First-principles data

According to r2SCAN+rVV10 shifted to the HSE06 gap, NaTlTcBr₆ (P3̄1c, #163) has a calculated onset–gap separation (E_onset − E_gap) of 0.25 eV, a lowest photon energy with direct absorption coefficient α_dir ≥ 10 μm⁻¹ of 2.40 eV, a direct absorption coefficient at 589 nm of 0.25 per μm and an ideal solar conversion efficiency of a 0.5 micron thick PV cell without phonon-assisted absorption of 17.1 %. According to r2SCAN+rVV10 shifted to the HSE06 gap, Li₄InBr₅ (P3m1, #156) has a calculated onset–gap separation (E_onset − E_gap) of 0.81 eV, a lowest photon energy with direct absorption coefficient α_dir ≥ 10 μm⁻¹ of 3.01 eV, a direct absorption coefficient at 589 nm of 0.00 per μm and an ideal solar conversion efficiency of a 0.5 micron thick PV cell without phonon-assisted absorption of 4.7 %. According to r2SCAN shifted to the HSE06 gap with spin–orbit coupling, C8H20I4N2O2Pb (C2/c) has a calculated onset–gap separation (E_onset − E_gap) of 0.01 eV, a lowest photon energy with direct absorption coefficient α_dir ≥ 10 μm⁻¹ of 2.59 eV, a direct absorption coefficient at 589 nm of 0.90 per μm and an ideal solar conversion efficiency of a 0.5 micron thick PV cell without phonon-assisted absorption of 28.7 %. At the r2SCAN+rVV10 shifted to the HSE06 gap level, AgCmSe₂ (P4̄2₁m, #113) shows a calculated onset–gap separation (E_onset − E_gap) of 0.39 eV, a lowest photon energy with direct absorption coefficient α_dir ≥ 10 μm⁻¹ of 2.81 eV, a direct absorption coefficient at 589 nm of 0.28 per μm and an ideal solar conversion efficiency of a 0.5 micron thick PV cell without phonon-assisted absorption of 14.9 %.